## LiF(100), ligand transfer F* + Si(CH3)4 → CH3* + SiF(CH3)3, which hands CH3 to a top Li atom (originally bonded to 5 F), 1.18 nm² cell
RPBE//r2SCAN+rVV10 results
remark: not checked against measurements
binding energy of the reactant on the surface before reaction (negative if bound): 0.20 eV
ΔE<sub>r</sub> from isolated reactants to desorbed products: 2.03 eV
reaction energy before product desorption, relative to the separated reactants: 3.31 eV

## V_Ga near the interface of pseudomorphic Al<sub>0.25</sub>Ga<sub>0.75</sub>N on GaN(0001), 1.6 Å into GaN from interface 2, N-face GaN (000-1) / Al<sub>0.25</sub>Ga<sub>0.75</sub>N, 4-fold N coordination
r2SCAN results
remark: one site in one model; a broken-symmetry spin state; the same calculation in HSE06 missed its lab check
effective electron correlation energy, U_eff, of the defect in charge state 0: 0.86 eV

## zinc-blende SiGe in F-43m, B on Ge's site next to interstitial F, an ordered alloy, charge -1, spin 1/2, about Cs symmetry, nucleus: Si with 4 Ge at 2.38 to 2.40 Å, 5.54 Å from the atom with the most spin, mean of 2 alike
HSE06 results
remark: this charge is never the stable one; probably depends on the cell's size; the isotropic part lacks core polarization
isotropic part of the ²⁹Si hyperfine tensor: -30.5 MHz
²⁹Si anisotropic hyperfine parameter b (with A∥ = a + 2b): -2.13 MHz

## bare α-quartz SiO<sub>2</sub>(0001) surface, dangling bonds closed by siloxane bridges, band of the antisymmetric C-H stretch of CH3 bonded to Si (6 modes per cell) at the reacting site after the step SiMe3(NMe2) → SiMe3* + NMe2*, 1.4 nm² surface cell
rev-vdW-DF2 results
remark: not checked against measurements; the product may have lower forms
IR intensity per cell with the field normal to the surface: 18 km/mol

## a single Mg adatom at a B step (with a triangular microfacet) of Pt(111)
RPBE results
remark: the same calculation in r2SCAN+rVV10 missed its lab check on barriers
E<sub>a</sub> for hopping on the upper terrace: 0.125 eV
Ehrlich-Schwoebel (ES) barrier, hopping mechanism, as descent saddle minus terrace saddle: 0.375 eV

## Co at the Σ3(111)[1-10] symmetric tilt CTB of fcc Ir, boundary loaded with 1.3 solute atoms per nm²
PBEsol results
remark: the same calculation in r2SCAN missed its lab check
most negative segregation energy among the sites, from the most stable site in bulk Ir (negative = attractive): -0.14 eV

## zinc-blende AsGa, Nb substituting for Ga (Nb<sub>Ga</sub>), total magnetic moment 1 μB for q = +1 and 2 μB for q = 0
HSE06 results
(+/0) CTL above the VBM: 0.26 eV
(+/0) CTL below the CBM: 1.08 eV

## amorphous In-Ga-O with In:Ga = 1:2, Ga atom (with a share of the trapped electrons; neighbours O at 1.84, 1.95 and 2.05 Å; nearest metal Ga at 2.63 Å; 1.49 Å from the defect) at an O vacancy (charge 0; the missing O was bonded to 3 Ga; nearest metals Ga at 1.5 Å, Ga at 1.5 Å, Ga at 2.4 Å, Ga at 3.0 Å and Ga at 3.0 Å)
r2SCAN results
remark: such values missed their lab check; a learned potential made the glass
nuclear quadrupole coupling constant C_Q of ⁷¹Ga: -32.3 MHz
EFG asymmetry parameter η: 0.44

## organosilicate glass (SiCOH) with 25% of the bridging O atoms replaced by CH<sub>2</sub> (Si<sub>32</sub>C<sub>16</sub>O<sub>48</sub>H<sub>32</sub> supercell), reaction Si-O + CH3OH → Si-OCH3 + H-O of one molecule with one Si-O bond, local geometry of one site selected for a low transition state: Si–O 1.63 Å, Si–O–Si 134°, 4 O nearest neighbours at the attacked Si, 2 Si at the leaving O
rev-vdW-DF2 on r2SCAN+rVV10 geometries results
remark: barely checked against measurements; the glass is a bond-switching model; probably about 0.2 eV too low, to judge by coupled cluster on molecules
reaction barrier measured from the free molecule and the empty glass: 0.73 eV
reaction barrier measured from the molecule's most stable state beside the bond: 1.19 eV

## amorphous indium gallium zinc oxide with an atomic ratio of In:Ga:Zn = 5:1:6, H atom (neighbours Zn at 1.67 Å (which has 3 O), In at 1.84 Å (5 O); nearest O at 2.46 and 2.65 Å) at an O vacancy with one H 2.7 Å away (charge -1; as H on metal; the missing O was bonded to 1 In and 3 Zn; the metals nearest to the vacant site are Zn at 1.6 Å, Zn at 1.8 Å, In at 2.0 Å, Zn at 2.2 Å and Zn at 3.1 Å)
LAK on r2SCAN geometries results
remark: such values missed their lab check, which had only other elements; a learned potential made the glass; it may ionize in a larger cell; metals trap two of the electrons, and in HSE06 such forms are almost never as stable as charge +1
²H NMR quadrupolar coupling parameter C_Q: 0.078 MHz
EFG asymmetry parameter η: 0.22

## wurtzite GaN with Ca on 4.17% of the cation sites and Ge on 4.17% of the cation sites, stress-free, one quasi-random Ga44Ca2Ge2N48 cell
HSE06 results
remark: this method missed its lab check
computed E<sub>gap</sub> (counting any defect levels): 3.07 eV

## GaInO<sub>4</sub>Zn in P2/m, #10, Hf–Zn defect pair (Hf<sub>In</sub>–Zn<sub>Ga</sub>), Ga and Zn ordered in rows, charge +1, spin 1/2, on the In site with 6 O at a mean 2.19 Å, about Cs symmetry, nucleus: Ga with 5 O at 1.88 to 1.99 Å, 1.94 Å from the atom with the most spin
PBEsol on HSE06 geometries results
remark: not a gapped ground state in this method; the isotropic part lacks core polarization
isotropic hf interaction constant a of ⁶⁹Ga: -46.8 MHz
⁶⁹Ga anisotropic hyperfine parameter b (A∥ = a + 2b): 0.25 MHz

## substitutional O on the site of a threefold N with three Ga neighbours, near an interface of Si<sub>3</sub>N<sub>4</sub> on polar Al<sub>0.25</sub>Ga<sub>0.75</sub>N, Si<sub>3</sub>N<sub>4</sub>/Al<sub>0.25</sub>Ga<sub>0.75</sub>N interface 2, nitrogen-polar (000-1) orientation of the Al<sub>0.25</sub>Ga<sub>0.75</sub>N, 1.0 Å into the Al<sub>0.25</sub>Ga<sub>0.75</sub>N
HSE06 results
remark: one site in one model; shallow levels aren't counted
stable charge state across the Al<sub>0.25</sub>Ga<sub>0.75</sub>N band gap: 0.00 e

## reaction Zr(CH3O)(MeCp)2(CH3)* → Zr(CH3O)(MeCp)2* + CH3* on Al-terminated D023-ZrAl3(110)
harmonic transition-state theory on RPBE//rev-vdW-DF2 results
300 °C reverse rate constant per site at unit coverages, log10(k/s⁻¹): 0.2
log₁₀ of the surface reaction probability per collision from the gas phase at 300 °C: -14.4

## hexagonal GaN, Mg–Zn defect pair (Mg<sub>Ga</sub>–Zn<sub>Ga</sub>), total magnetic moment 1 μB for q = -1 and 0 μB for q = -2
HSE06 results
remark: the pair isn't bound at some charges; such barriers missed their lab check, and real ones can be far lower
ΔE<sub>b</sub> for electron capture, q = -1 (classical, from potential energy curves along the configuration coordinate): 0.94 eV
Marcus electron-capture barrier, q = -1: 1.61 eV
ΔE<sub>b</sub> for h⁺ capture (Marcus), initial charge state -2: 0.17 eV

## CdS in P6<sub>3</sub>mc, #186, B4 structure, tensile axis ∥ [2-1-10], uniaxial stress state
r2SCAN results
true tensile stress at 1% strain: 0.48 GPa
true tensile stress at 2.5% strain: 1.20 GPa
true tensile stress at 5% strain: 2.29 GPa
true tensile stress at 7.5% strain: 3.27 GPa
true tensile stress at 10% strain: 4.19 GPa
true tensile stress at 12.5% strain: 4.98 GPa

## Al<sub>3</sub>Hf in I4/mmm, #139, freestanding 1.88 nm thick membrane with (101) surface orientation, made, D0_22, 21-layer slab, both surfaces Al-terminated, cleavage plane 0.90 Å above the next Al plane, T = 300 K, transport along [010]
RPBE on rescaled r2SCAN geometries results
remark: not checked against measurements; partly reconstructed from the ideal cut
width-normalised ballistic conductance for a chemical potential shift of -0.2 eV: 11.0 G₀/nm
width-normalised ballistic conductance for a chemical potential shift of -0.1 eV: 10.5 G₀/nm
width-normalised ballistic conductance for a chemical potential shift of +0.1 eV: 9.01 G₀/nm
width-normalised ballistic conductance for a chemical potential shift of +0.2 eV: 8.58 G₀/nm

## AlCo in Pm-3m, #221, He at a vacancy trap on the Co sublattice, He coordination: 8 Al + 6 Co
r2SCAN results
remark: not checked against measurements; run without spin, though r2SCAN would give the crystal moments
interstitial He–vacancy binding energy without zero-point correction (positive = attractive): 3.78 eV
binding energy E<sub>b</sub> between the vacancy and the He interstitial (zero-point vibrations included, positive if binding is favourable): 3.78 eV

## loss of one H atom from adsorbed CH<sub>3</sub>CH(CH<sub>3</sub>)OH to the Rh(111) surface, leaving CH<sub>3</sub>CH(CH<sub>2</sub>)OH* and H*, at a CH<sub>2</sub>CHCH<sub>2</sub> precoverage of 3.0 per nm², supercell area of 1.01 nm²
harmonic transition-state theory on RPBE//rev-vdW-DF2 results
remark: any barrier to entering the layer is left out; may be too fast, as any rise to the separated fragments isn't counted
log10 of the reactive sticking probability at 300 °C, assuming no blocking by the layer: -17.9

## reaction MoHCp(CO)3* + O* → MoH(cyclo[CCHCHCHCH])(CO)3* + OH* on Mo(110) precovered with 11.4 O per nm², supercell area of 1.75 nm²
rev-vdW-DF2 results
remark: this method missed its lab check on clean surfaces' barriers; the layer has a lower arrangement that the search missed; the barrier may be far too high, as the path may not begin at the reactant's lowest pose; the layer rearranges into a higher form than its reference, and a lower one may exist; the clean surface's cell may differ in width
ΔE<sub>TS</sub> relative to the clean surface (gas-phase reference for both): 2.81 eV

## gas-phase dissociation BCl2(acac) → BCl(acac) + Cl, acac: acetylacetonato
CCSD(T)//ωB97X-D3(BJ) results
remark: not checked against measurements
BDE(0 K): 3.29 eV

## tetragonal polymorph of Hf<sub>0.5</sub>Zr<sub>0.5</sub>O<sub>2</sub> (P42/nmc) with 6.25% of its cation sites taken by Ba and 12.5% by Nb, stress-free, Hf<sub>13</sub>Zr<sub>13</sub>Nb<sub>4</sub>Ba<sub>2</sub>O<sub>64</sub> SQS supercell, one configuration
r2SCAN+rVV10 results
remark: this method missed its lab check; the tetragonal cell is distorted, and is tetragonal only on average; the cell is held, and may deform if free
ε<sub>r</sub>^S (static, mean): 39.2
lowest principal static dielectric constant at constant strain: 19.5
intermediate principal component of the static permittivity tensor (clamped): 38.9
largest principal static ε<sub>r</sub> at constant strain: 59.2

## amorphous indium gallium zinc oxide with an atomic ratio of In:Ga:Zn = 3:1:1, O atom (bonded to 2 In, 1 Ga and 1 Zn; 2.38 Å from the defect) at an O vacancy with one H 2.8 Å away (charge -1; as H on metal; the missing O was bonded to 3 In; the metals nearest to the vacant site are In at 1.6 Å, In at 1.8 Å, In at 2.3 Å, In at 3.2 Å and Ga at 3.6 Å)
HSE06 on r2SCAN geometries results
remark: such values missed their lab check; a learned potential made the glass; it may ionize in a larger cell; metals trap two of the electrons, and in HSE06 such forms are almost never as stable as charge +1
¹⁷O QCC (C_Q): -2.72 MHz

## amorphous In-Zn-O with In:Zn = 2:1, O atom (bonded to 2 In and 1 Zn; 3.50 Å from the defect) at an O vacancy (charge +2; the missing O was bonded to 4 In; nearest metals In at 2.4 Å, In at 2.5 Å, In at 2.5 Å, In at 2.7 Å and Zn at 3.5 Å)
r2SCAN results
remark: such values missed their lab check; a learned potential made the glass
¹⁷O QCC (C_Q): 5.00 MHz
EFG asymmetry parameter η: 0.20

## amorphous-phase Ga<sub>2</sub>O<sub>3</sub>, O atom (bonded to 3 Ga; 2.78 Å from the defect) at an O vacancy holding two H (charge 0; as two H on metals; the missing O was bonded to 3 Ga; nearest metals Ga at 1.8 Å, Ga at 1.9 Å, Ga at 2.0 Å, Ga at 2.8 Å and Ga at 3.2 Å)
HSE06 on r2SCAN geometries results
remark: such values missed their lab check; a learned potential made the glass
¹⁷O QCC (C_Q): 5.56 MHz

## bare monoclinic ZrO2(-111), N atom (bonded to 2 C and Si, and to Zr of the surface) of intact adsorbed SiH2(NEt2)2, coverage 0.75 per nm²
PBEsol ΔSCF on r2SCAN+rVV10 geometries results
remark: its lab check passed, but had no case like this
N 1s core-level binding energy (CLBE, from the surface's pre-adsorption vacuum level, aligned to one measured peak): 403.71 eV

## the transition state of the gas-phase protolysis GaF3 + PH3 → Ga(PH2)F2 + HF, singlet path
ωB97X-D3(BJ) results
r(H–F) for the bond being formed: 1.22 Å
Mayer bond order of the incipient H···F bond: 0.38

## hydrogen interstitial (H_i) in a-In-Ga-Mg-O with In:Ga:Mg = 1:1:1, model 2 (154 atoms/cell), Fermi level at E<sub>C</sub>, reservoir ½H<sub>2</sub>
HISS results
remark: a learned potential made the glass; not checked against measurements; includes a lasting rearrangement of the glass
defect formation energy at the lowest-energy site (q = -1, OH beside two trapped electrons): -0.40 eV

## Al(CH3CH(CH2)CH3)I adsorbed on Al/Cu-terminated θ-CuAl2(101)
RPBE//rev-vdW-DF2 results
remark: the same calculation in rev-vdW-DF2 missed its lab check
ΔE<sub>f</sub> [Al(s), CH<sub>4</sub>(g), HI(g), H<sub>2</sub>(g) reference]: 1.80 eV

## isolated Re atom adsorbed on diamond(111) capped by a full monolayer of H, one per top C atom
PBEsol results
remark: the same calculation in r2SCAN+rVV10 missed its lab check on metal adatoms; the adatom is metastable, as it's lower once it enters or rearranges the surface; it has partly or wholly broken a bond of the surface
E<sub>ads</sub> (vs. isolated atom, negative = bound): -0.870 eV

## InP in F-43m, #216, sulfur on the phosphorus sublattice at the P-core 90° Shockley partial dislocation, Burgers vector 1/6⟨112⟩, line along ⟨110⟩, glide plane (111), core structure: glide set, with the double-period reconstruction, one defect per 16.7 Å of line
HSE06 on r2SCAN geometries results
remark: the same calculation in r2SCAN missed its lab check in Si; only the best place tried, as it's hardly bound or is repelled; includes the potential of a charged line, which depends on the cell
dislocation binding energy of the defect with charge +1, positive if attractive: -0.01 eV

## 4H-CSi, defect pair of vanadium substituting for Si and a C vacancy, 4H polytype, charge +1, spin 1, on the hexagonal site of C and the hexagonal site of Si, about C3v symmetry, nucleus: Si with 4 C at 1.88 to 1.89 Å, 3.28 Å from the atom with the most spin, mean of 3 alike
PBEsol on HSE06 geometries results
remark: the isotropic part lacks core polarization
isotropic part of the ²⁹Si hyperfine tensor: -9.22 MHz
²⁹Si anisotropic hyperfine parameter b (with A∥ = a + 2b): -0.63 MHz